Calculated properties

| Formula | Space group | Case | Method | Remark | Surface energy [J m-2] |
|---|---|---|---|---|---|
| monoclinic barium strontium rhenium oxide Ba<sub>2</sub>SrReO<sub>6</sub>(010) slab | C2/m, No. 12 | film 11.9 angstroms in thickness | MACE-MPA-0 (machine-learned potential) | - | 0.72 |
| TiTa2W8 | C2/m | (001) surface, 13.7 Å film | DFT-HSE06 | doubtful: it includes the strain energy of another functional's geometry | 3.85 |